First-principles data

Q: What does LDA give for ScNi2In [Fm-3m]?
A: The density of states within about 0.4 eV of the Fermi level is 0.680 states/eV per atom.